Computed values

1. orthorhombic Mo2 Rh1 Ta3 (Cmmm), (010) face, film thickness 13.4 Å: r²SCAN+SOC density of states within about 0.2 eV of the Fermi level 0.752 states/eV per atom
2. orthorhombic O1 Si1 Ti3 (Cmcm): DFT-PBEsol density of states within about 0.2 eV of the Fermi level 0.486 states/eV per atom, shear modulus (Hill average) 96.67 GPa, Young's modulus (Hill average) 247.1 GPa, Poisson's ratio (Hill average) 0.278, longitudinal speed of sound in a polycrystal 8.003 km/s, transverse speed of sound in a polycrystal 4.437 km/s
3. trigonal Co1 Ir1 La1 O6 (P312), (112̄0) face, film thickness 7.6 Å: r²SCAN+rVV10 (remark: doubtful: the run may have ended in a false, metastable or unconverged electronic or spin state) density of states within about 0.2 eV of the Fermi level 0.244 states/eV per atom, spin polarisation near the Fermi level -90.21 %, largest spin moment on one atom 1.964 μB
4. YbAu2Si2, (100) film, about 11 Å thick, with Ni for the outermost Au: hybrid DFT (HSE06) density of states within about 0.2 eV of the Fermi level 0.363 states/eV per atom
5. tetragonal Hf5 Rh4 Ru1 (P4/mmm), (110) face, film thickness 9.3 Å: DFT-PBEsol density of states within about 0.2 eV of the Fermi level 0.589 states/eV per atom
6. monoclinic Ag3 Au2 In2 (C2/m): r²SCAN+SOC density of states within about 0.2 eV of the Fermi level 0.268 states/eV per atom
7. full-Heusler HfPd₂Sn, (110) face, film thickness 6.9 Å: DFT (r2SCAN) density of states within about 0.2 eV of the Fermi level 0.671 states/eV per atom
8. V4N2PAs (P-6m2), (11-20) surface, 6.0 Å film: DFT-PBEsol density of states within about 0.2 eV of the Fermi level 1.008 states/eV per atom
9. hexagonal Co1 Ge1 Mn1 (P6₃/mmc), (112̄0) face, film thickness 4.0 Å: DFT-PBEsol (remark: doubtful) density of states within about 0.2 eV of the Fermi level 0.961 states/eV per atom, spin polarisation near the Fermi level 7.88 %
10. rhombohedral C1 Hf2 In1 (R3m), (112̄0) face, film thickness 8.2 Å: DFT (r2SCAN) density of states within about 0.2 eV of the Fermi level 0.606 states/eV per atom
11. cubic Cr1 Rh3 (Pm3̄m), (311) face, film thickness 6.8 Å: DFT-PBEsol density of states within about 0.2 eV of the Fermi level 1.344 states/eV per atom, spin polarisation near the Fermi level 24.00 %, largest spin moment on one atom 2.709 μB
12. rhombohedral Ir3 Ru1 (R3̄m), (112̄0) face, film thickness 5.4 Å: TM density of states within about 0.2 eV of the Fermi level 1.353 states/eV per atom
13. Sc4Au3In (R-3m), (11-20) surface, 12.0 Å film: r²SCAN+SOC density of states within about 0.2 eV of the Fermi level 0.739 states/eV per atom
14. tetragonal Ni2 Sn1 Ti2 (P4₂/mnm), (100) face, film thickness 10.1 Å: DFT-PBEsol density of states within about 0.2 eV of the Fermi level 0.803 states/eV per atom
15. L21 ZrPd₂In, (110) face, film thickness 9.2 Å: hybrid DFT (HSE06) density of states within about 0.2 eV of the Fermi level 0.495 states/eV per atom
16. tetragonal Au4 Ge1 Mg5 (P4/mmm), (101) face, film thickness 9.5 Å: HISS (remark: doubtful) density of states within about 0.2 eV of the Fermi level 0.231 states/eV per atom
17. rhombohedral Al4 Pd1 Si1 (R3̄m), (112̄0) face, film thickness 6.3 Å: DFT (r2SCAN) (remark: doubtful) density of states within about 0.2 eV of the Fermi level 0.353 states/eV per atom
18. Heusler MgPd₂Sb, (110) face, film thickness 9.1 Å: hybrid DFT (HSE06) (remark: doubtful) density of states within about 0.2 eV of the Fermi level 0.256 states/eV per atom
19. SrRuPF (P4/nmm), (100) surface, 14.0 Å film: SG4 density of states within about 0.2 eV of the Fermi level 0.294 states/eV per atom
20. Y5Ir4Ni (P4/mmm), (110) surface, 9.4 Å film: DFT-PBEsol density of states within about 0.2 eV of the Fermi level 0.585 states/eV per atom
21. tetragonal Cu1 Rh4 (I4/m): HISS density of states within about 0.2 eV of the Fermi level 0.771 states/eV per atom
22. Al4 Rh5 Zr1, film with its surfaces parallel to the (101) planes, thickness t ≈ 9 Å (ordered-cell indices), Mg substitution at the outermost Al sites: HSEsol density of states within about 0.2 eV of the Fermi level 0.287 states/eV per atom
23. tetragonal Mo2 Ta1 (P4/mmm), (110) face, film thickness 4.5 Å: DFT-PBEsol density of states within about 0.2 eV of the Fermi level 1.196 states/eV per atom
24. tetragonal Ni1 Ti2 W1 (P4/mmm), (110) face, film thickness 4.4 Å: DFT (LDA) (remark: doubtful) density of states within about 0.2 eV of the Fermi level 1.206 states/eV per atom